HISS run on an O vacancy near the interface of amorphous Al2O3 on bixbyite In2O3(001), 2.4 Å into the bixbyite In2O3 from interface 1 (remark: one site in one model; shallow levels aren't counted) finished: stable charge state with the Fermi level at the valence band maximum of bixbyite In2O3 = 2 e, thermodynamically stable charge state q at EF = Ec of bixbyite In2O3 = 0.00 e